Calculated properties

PbSnP2 (R3m) (+4.5% biaxial strain in the (0001) plane) was studied in LDA, where its energy difference ΔE with respect to the unstrained lattice equals 30.45 meV atom⁻¹ and its mean biaxial stress (tension positive) equals 3.242 GPa.

Within Stillinger-Weber (force field), zinc-blende ZnS (F-43m) (-1% biaxial strain in the (001) plane) is found to have an energy difference ΔE with respect to the unstrained lattice of 1.160 meV atom⁻¹ and a mean biaxial stress (tension positive) of -0.984 GPa.

orthorhombic In4PAs2Sb (Pmm2, #25) (-1.2% biaxial strain in the (001) plane) was studied in PET-OMat-S (machine-learned potential), where its energy difference ΔE with respect to the unstrained lattice equals 1.849 meV atom⁻¹ and its mean biaxial stress (tension positive) equals -0.805 GPa.

rhombohedral BaTiO3 (R3m) (-3% uniaxial strain along [0001]) was studied in rigid-ion Morse (force field) (remark: doubtful), where its energy difference ΔE with respect to the unstrained lattice equals 11.59 meV atom⁻¹ and its tension-positive uniaxial stress equals -9.677 GPa.